Simulation summary

According to r²SCAN+rVV10, TlGeF₇ in P2/m has a mass density of 5.80 g/cm3 and an E_coh of 3.73 eV atom⁻¹.
According to r²SCAN, RaNi₁₂B₆ in R-3m has a mass density of 8.24 g/cm3, a decomposition energy ΔE_d (compound minus competing phases) of -8 meV atom⁻¹, an E_coh of 5.25 eV atom⁻¹ and a total density of states (TDOS) at E_F of 0.45 per eV per atom.
According to r²SCAN, TaCo₂Ni in C2/m has a mass density of 12.47 g/cm3, a decomposition energy ΔE_d (compound minus competing phases) of -6 meV atom⁻¹, an E_coh of 5.71 eV atom⁻¹ and a total density of states (TDOS) at E_F of 0.38 per eV per atom.
At the r²SCAN level, Zn₂ScO₂N in P-3m1 shows a mass density of 5.21 g/cm3, a decomposition energy ΔE_d (compound minus competing phases) of 13 meV atom⁻¹ and an E_coh of 4.79 eV atom⁻¹.
According to r²SCAN, KAlPH in P3m1 has a mass density of 2.02 g/cm3, a decomposition energy ΔE_d (compound minus competing phases) of 8 meV atom⁻¹ and an E_coh of 3.16 eV atom⁻¹.
At the r²SCAN level, Pd₉B in P-1 shows a mass density of 11.25 g/cm3, a decomposition energy ΔE_d (compound minus competing phases) of 9 meV atom⁻¹, an E_coh of 4.44 eV atom⁻¹ and a total density of states (TDOS) at E_F of 1.09 per eV per atom.
At the r²SCAN level, TiNb₆S₈ in P2/m shows a mass density of 5.77 g/cm3, a decomposition energy ΔE_d (compound minus competing phases) of 44 meV atom⁻¹, an E_coh of 5.68 eV atom⁻¹ and a total density of states (TDOS) at E_F of 0.38 per eV per atom.
At the r²SCAN+rVV10 level, NaAcPo₂ in R-3m shows a mass density of 7.21 g/cm3, a decomposition energy ΔE_d (compound minus competing phases) of -20 meV atom⁻¹ and an E_coh of 3.86 eV atom⁻¹.
According to r²SCAN, PON in P32 has a mass density of 3.02 g/cm3, a decomposition energy ΔE_d (compound minus competing phases) of 27 meV atom⁻¹ and an E_coh of 4.93 eV atom⁻¹.
According to r²SCAN, CaAgSF in Ibca has a mass density of 4.78 g/cm3 and an E_coh of 4.42 eV atom⁻¹.
According to r²SCAN, Ra2PdAu in Fm-3m has a mass density of 9.52 g/cm3, an E_coh of 3.15 eV atom⁻¹ and a total density of states (TDOS) at E_F of 0.468 per eV per atom.
According to r²SCAN+rVV10, La2RhIr in Fm-3m (no spin) has a mass density of 10.52 g/cm3, an E_coh of 6.11 eV atom⁻¹ and a total density of states (TDOS) at E_F of 0.433 per eV per atom.